According to DFT (r2SCAN), LaCu6Zn6 (space group Immm) has a principal EFG component V_zz at the La site of 9.12 ×10²¹ V/m², an EFG asymmetry (La) of 0.05, a La NQCC (absolute value) of 45.4 MHz and a max. NQR freq. (La) of 9.73 MHz. At the DFT (r2SCAN) level, orthorhombic Y3Sc (space group Pmm2) shows an ω_p of 2.65 eV, an RMS Fermi velocity of 3.07 ×10⁵ m/s, a figure of merit ρ_0λ of 22.7 ×10⁻¹⁶ Ω m², a minimum plasma frequency of 2.11 eV, a max. plasma freq. of 3.27 eV and a ρ × λ (best axis) of 15.8 ×10⁻¹⁶ Ω m².